HSE06 hybrid DFT run on cubic In2O3, In vacancy defect adjacent to W on the In site, charge +1, spin 1/2, on the In site with 6 O at a mean 2.18 Å and the In site with 6 O at a mean 2.19 Å, about C1 symmetry, nucleus: In with 6 O at 2.15 to 2.20 Å, 4.51 Å from the atom with the most spin (remark: this charge is never the stable one) finished: ¹¹⁵In nuclear quadrupole coupling constant = 145 MHz, asymmetry of the EFG tensor = 0.16, spin density integrated over the atom's Voronoi cell = 0.000 electrons, site-projected net spin of s character (PAW sphere) = -0.001 electrons, atomic d spin population ρ_d (PAW sphere) = 0.001 electrons